Computed values

FeTi2 (001) surface (I4/mmm), 9.4 Å film; r2SCAN+rVV10 (remark: doubtful); work function: 3.83 eV
PtKF6 (11-20) surface (R-3m), 7.6 Å film; HSE06; work function: 9.37 eV
Mo3W2S5Se5 (Cm), ultrathin sheet, 2 layers; rVV10; cleavage energy: 0.48 J/m²
In7AlP7As (Pm), neutral P vacancy (site 6 of 7), 32-atom cell; HSE06; computed gap between filled and empty levels: 0.000 eV
chalcopyrite InAgTe2, substitutional iron impurity at the indium site, 1 in 10; r2SCAN; net spin moment of the cell: 5 μB; largest spin moment on one atom: 3.637 μB
K2MgCoH6 (P-3), neutral K interstitial, 30-atom cell; r2SCAN+rVV10; density of states within about 0.4 eV of the Fermi level: 0.121 states/eV per atom; spin polarisation near the Fermi level: 99.08 %; net spin moment of the cell: 4 μB; largest spin moment on one atom: 0.946 μB
CuY6Se3S2 (C2/m); r2SCAN; lattice constant a: 6.950 Å; lattice constant b: 12.02 Å; lattice constant c: 7.010 Å
Ru2WNbTa2 (100) surface (Cmmm), 6.7 Å film; WC (remark: doubtful: it includes the strain energy of another functional's geometry); surface energy: 2.94 J/m²
W2NbTa3C3 (P3m1); PBEsol; density of states within about 0.4 eV of the Fermi level: 0.370 states/eV per atom
Y2CaSe4 (P2/m), substitutional antimony impurity at the selenium site (4-fold site), 1 in 16; HSE06; computed widest gap near the Fermi level: 0.660 eV; computed gap between filled and empty levels: 0.660 eV; net spin moment of the cell: 1 μB; largest spin moment on one atom: 0.442 μB
W2Ta2Se7Te (Pm), substitutional niobium impurity at the tantalum site (next to 5 Se and 1 Te), 1 in 4; r2SCAN+rVV10; lattice constant a: 5.908 Å; lattice constant b: 3.409 Å; lattice constant c: 13.14 Å; mean distance from the doped site to its 6 nearest neighbours: 2.618 Å; change in volume per atom: -0.051 %
Y2VAsO8 (I-4m2); PBEsol; lowest optical phonon at the zone centre (negative if imaginary): 86.35 cm⁻¹; mean electronic relative permittivity: 3.970; long-wavelength refractive index (mean over directions): 1.993; birefringence (extraordinary less ordinary index): 0.182
ordered Hf0.5Ti0.5N (P63/mmc); MS-PBEl; density of states within about 0.4 eV of the Fermi level: 0.125 states/eV per atom
Fe9Mn7 (Pm-3m), substitutional chromium impurity at the iron site (next to 8 Fe), 1 in 18; PBEsol; density of states within about 0.4 eV of the Fermi level: 1.286 states/eV per atom; spin polarisation near the Fermi level: 52.64 %; net spin moment of the cell: 48.76 μB; largest spin moment on one atom: 2.203 μB
NaCsPH (11-20) surface (P3m1), 20.3 Å film; r2SCAN+D3(BJ); electron affinity: 1.74 eV
SnMg4SeS2Te2 (Pm); r2SCAN; density: 4.460 g/cm³; mean distance to the nearest neighbour: 2.749 Å; lattice constant a: 6.893 Å; lattice constant b: 3.991 Å; lattice constant c: 16.79 Å; β of the conventional cell: 98.02 °